DFT results

bare Ir(111), band of the C-C stretch of CH bonded to two C and Ir (mixed with the C-C stretch of C bonded to three C; one mode per cell) at the reacting site after the step Pt(MeCp)Me3 → Pt(MeCp)Me2* + Me*, 1.0 nm² cell by rev-vdW-DF2 (remark: such values missed their lab check in r2SCAN+rVV10; other bonds also changed, which the equation doesn't show; the product may have lower forms) -> harm. freq. 1290 1/cm
SiO2(101) (α-cristobalite, 4.9 OCH3 nm⁻²), C atom (in C3H9Si; bonded to 3 H and Si; one of 3 alike) of reacted SiMe3(NMe2) (split into C3H9Si (on O) and C3H9N (with CH3 from the slab, with no bond to the surface)), θ = 0.61 nm⁻² by HSE06 ΔSCF on r2SCAN+rVV10 geometries (remark: its lab check passed, but had no case like this; other products may be lower) -> C 1s BE (vs. E_vac of the adsorbate-free surface, one-point calibration to experiment) 288.70 eV
ordered Hf0.5Zr0.5O2 (Pc, monoclinic), Al–La defect pair (AlHf–LaHf), polar orthorhombic phase, Hf and Zr in alternate (001) planes, charge -1, spin 1/2, about C1 symmetry, nucleus: Hf with 7 O at 2.08 to 2.20 Å, 3.55 Å from the atom with the most spin by DD-PBE0 on HSE06 geometries (remark: this charge is never the stable one; the isotropic part lacks core polarization) -> isotropic hyperfine coupling constant of ¹⁷⁷Hf -10.7 MHz, ¹⁷⁷Hf anisotropic hyperfine parameter b (A∥ = a + 2b) 0.34 MHz
N-covered Ag(111) at a coverage of 3.5 N atoms/nm², starting from the clean surface, removal of one surface atom as Ag(g), 0.86 nm² surface cell by r2SCAN+rVV10 (remark: not checked against measurements; a rebuilt layer, which a real surface needn't reach; an upper bound; r2SCAN+rVV10's magnetism here may be an artefact) -> ΔE_removal at the most favorable site found, with any ligands drawn from the surface 3.13 eV
antipolar o-Hf0.5Zr0.5O2 (Pbca) with 12.5% La cation substitution compensated by 3.12% vacancies on the O sublattice, epitaxially strained to the (001) plane of the polar phase at +2% biaxial strain, in its own lowest-energy orientation, single Hf14Zr14La4O62 SQS by DFT (LDA) (remark: not checked against measurements; the polar phase is strongly distorted) -> ΔE vs. polar Pca21 film -12.5 meV per formula unit
calcium-doped Hf0.75Zr0.25O2, monoclinic P21/c polymorph, 3.12% cation-site substitution, 1.56% of O sites vacant as compensation, σ = 0, single SQS configuration, Hf23Zr8CaO63 by r2SCAN+rVV10 -> effective coordination of O atoms 3.4, mean bond distance of O to its bonded neighbours 2.131 Å
amorphous Ga-Zn oxide (Ga:Zn = 2:1), Ga atom (bonded to 5 O; 3.51 Å from the defect) at interstitial H (charge -1; as a hydroxyl; nearest metals Ga at 2.4 Å, Ga at 2.6 Å, Ga at 2.8 Å, Ga at 2.9 Å and Ga at 3.1 Å) by HSE06 on r2SCAN geometries (remark: such values missed their lab check; a learned potential made the glass; metals trap two of the electrons) -> ⁷¹Ga quadrupole coupling constant (C_Q) 20.5 MHz
the reaction CH3NH* → CH3* + NH* on Si-terminated HfSi(210) (axes b < c < a) by r2SCAN+rVV10//rev-vdW-DF2 (remark: not checked against measurements) -> ΔE of reaction with adsorbates at infinite separation -0.88 eV
interstitial hydrogen in amorphous indium gallium magnesium oxide (In:Ga:Mg = 1:1:1), sample #3, 154 atoms by DD-PBE0 (remark: a learned potential made the glass; not checked against measurements) -> thermodynamic transition level (+1/-1) below EC (most favorable site per charge state, only hydride configurations at q = -1) -0.08 eV, trap depth below EC of the (+1/-1) level, with the energetically preferred site taken for each charge 0.19 eV
B on the Si site near the interface of HfO2 on Si(001), top interface HfO2/Si(001), no. 1, 8.6 Å on the Si side by DFT-HSE06 (remark: one site in one model; shallow levels aren't counted) -> stable charge state throughout the Si band gap -1 e
gaseous Ru(C16H20) (C16H20 has SMILES CC(C)(c1ccc[cH-]1)C(C)(C)c1ccc[cH-]1), from the crystal with space group P21/c, Z = 12 per primitive cell by rev-vdW-DF2 -> electric dipole moment 1.34 D, ⟨Ru–C⟩ 2.173 Å
aqueous-phase acidic hydrolysis of the silicon–nitrogen bond by H3O⁺ in silicon nitride modeled as the SiF3-NHSiF3 cluster, 3 additional explicit water molecules, 1 M etchant, associative mechanism by LC-ωPBE-D3(BJ)/SMD//B3LYP-D4 (remark: this method missed its lab check; probably too high, as the hydronium must stay beside the bond) -> G(reactant complex) − G(separated reactants) at 25 °C 32.8 kJ/mol, first transition-state free energy referenced to the reactants at infinite separation (silicon–oxygen bond formation, 25 °C) 44.6 kJ/mol, Gibbs energy change from the separated reactants to the first intermediate (adduct) at 25 °C 33.4 kJ/mol, G_rel of intermediate 2 (adduct, 25 °C, reference: reactants at infinite separation) 37.5 kJ/mol, G(TS3, H transfer) − G(isolated reactants) at 25 °C 45.6 kJ/mol, G_rel of the 3rd intermediate (adduct, T = 25 °C, zero at isolated reactants) 21.9 kJ/mol
WC (P-6m2, hexagonal), isostructural with WC, tensile axis [2-1-10], superposed isotropic pressure held at 8 GPa, remaining stresses relaxed, stress and strain with respect to the hydrostatically compressed crystal by DFT-r2SCAN -> strain perpendicular to both the pulling direction and [0001] at 1% axial extension -0.3 %, strain perpendicular to both the pulling direction and [0001] at 2.5% axial extension -0.8 %, strain perpendicular to both the pulling direction and [0001] at 5% axial extension -1.6 %, strain perpendicular to both the pulling direction and [0001] at 7.5% axial extension -2.3 %, strain perpendicular to both the pulling direction and [0001] at 10% axial extension -3.0 %, strain perpendicular to both the pulling direction and [0001] at 12.5% axial extension -3.8 %
bare monoclinic HfO2(-111), one impact of a neutral 25 eV Ar atom, incident at 75° from the normal, on a line that passes 1.67 Å from Hf 0.9 Å below the top and 1.94 Å from O 0.4 Å below the top, slab at 0 K, at the moment of the greatest force on the projectile by RPBE on r2SCAN geometries (remark: not checked against measurements; one trajectory, not a mean) -> potential energy with respect to the substrate at rest and the projectile at infinite separation 4.23 eV
bare amorphous InGaZnO4, etch step *GaCl + *O + HCl(g) → *GaCl-Cl + *O-H (HCl splitting its H-Cl bond; once the site has reacted with 1 HCl), at a site with one Ga that starts bonded to O at 1.82, O at 1.85, O at 1.87 and Cl at 2.14 Å, 1.16 nm² cell by HSE06-D3(BJ)//r2SCAN+rVV10 (remark: one patch of a glass that a learned potential made) -> theoretical electronic gap of the starting thin slab model, counting surface states 2.87 eV, vacuum-referenced highest occupied eigenvalue of the slab prior to the step -8.23 eV, lowest unoccupied level of the slab relative to the vacuum level before reaction -5.36 eV
the transition state in the aqueous cleavage of the Si-O bond of Si(C2H5)(CH3)2-OSiH3 (a cluster model of a silylated oxide or low-k film) by HF, 3 further explicit waters, etchant at 1 mol/L, direct path with no adduct; at this point: Si-F forms, Si-O breaks and 4 H transfers by B3LYP-D4/C-PCM -> Si–O(leaving group) distance 1.900 Å, imaginary frequency magnitude 452 1/cm, internuclear distance of the nascent Si–F bond 1.898 Å, attack angle relative to the bond to the leaving group 171 degrees
HfN (Fm-3m, cubic), unsupported (110) film with a thickness of 1.12 nm, made, 7-atomic-layer-thick film by PBEsol on rescaled r2SCAN geometries (remark: this method missed its lab check on elements' work functions) -> workfunction ϕ 3.79 eV
alpha-quartz GeO2 (P3121, trigonal), F–H defect pair (F_O–H_i), charge 0, C1 symmetry, atom: the defect's H, with 1 Ge as neighbours by DFT-r2SCAN -> ωE (stiffest axis, all other atoms clamped) 2331 1/cm, ν̃_E (intermediate-stiffness axis, all other atoms fixed) 937 1/cm, single-atom vibrational frequency in the softest direction with all other atoms frozen 648 1/cm
alpha-Al2O3 (R-3c, rhombohedral), Ca–Cu defect pair (Ca_Al–Cu_i), charge +2, spin 1, about C1 symmetry, nucleus: O with 1 Cu at 1.92 Å and 4 Al at 1.95 to 2.11 Å, 1.92 Å from the atom with the most spin by DFT-HSE06 -> oxygen-17 hyperfine interaction tensor eigenvalue closest to zero -3.66 MHz, oxygen-17 hyperfine interaction tensor eigenvalue with the middle absolute value -3.78 MHz, ¹⁷O principal hyperfine coupling constant (largest in magnitude) -49.5 MHz, core-polarisation term of the isotropic ¹⁷O HFCC 12.0 MHz
As2Se3 glass, one CH4 molecule, at the migration bottleneck of one glass model, centred 1.76 Å from the nearest atom before gas insertion, tightest contact 2.49 Å from guest H to host As by PBE0-D3(BJ) on r2SCAN+rVV10 geometries (remark: not checked against measurements; a learned potential made the glass; one of the path's saddles is unconfirmed, so the barrier may be too low; a lower path may be missing) -> Ea for permeation (highest transition state on the easiest route through the glass vs. the free gas) 0.87 eV, diffusion barrier (highest point on the lowest-barrier path through the glass, relative to the lowest-energy site) 1.07 eV
bixbyite In2O3 (Ia-3, cubic), Mg–Zn defect pair (MgIn–ZnIn), charge -1, spin 1/2, on the In site with 6 O at a mean 2.18 Å and the In site with 6 O at a mean 2.19 Å, about C1 symmetry, nucleus: O with 1 Zn at 2.10 Å, 1 Mg at 2.12 Å and 2 In at 2.14 to 2.20 Å, 2.87 Å from the atom with the most spin by r2SCAN on HSE06 geometries (remark: this charge is never the stable one) -> e²qQ/h for ¹⁷O -2.63 MHz, site spin magnetisation (Voronoi-cell integration) 0.052 electrons
TiSi2O6 glass, one triplet O2 molecule, at the minimum-energy site of one simulation cell, centre 3.11 Å from the closest atom of the guest-free glass, closest contact O···O = 3.11 Å by rev-vdW-DF2 on r2SCAN+rVV10 geometries (remark: not checked against measurements; a learned potential made the glass; the search can miss sites where the gas takes an electron or reacts) -> ΔE_sol (free gas → dissolved state, negative if exothermic) -0.27 eV
(01-12)-oriented InF3 surface, ligand transfer F* + SiCl3(CH3) → Cl* + SiFCl2(CH3), which hands Cl to a top In atom (originally bonded to 6 F), 1.17 nm² surface cell by ωB97M-V//r2SCAN+rVV10 (remark: not checked against measurements) -> energy of adsorption before the reaction step (negative if bound) -0.55 eV, reaction energy from the separated reactants to the separated products -0.84 eV, reaction energy from the separated reactants to the adsorbed products, before desorption -1.18 eV, E_des(product) 0.34 eV
hexagonal La2O3 (P-3m1, trigonal), Ge–Ge defect pair (GeLa–GeLa), charge -1, spin 1/2, about C1 symmetry, nucleus: Ge with 3 O at 1.78 to 1.82 Å, part of the defect and with the most spin by r2SCAN on HSE06 geometries (remark: this charge is never the stable one) -> ⁷³Ge NQCC (eQV_zz/h) 15.0 MHz, site spin magnetisation (Voronoi-cell integration) 0.491 electrons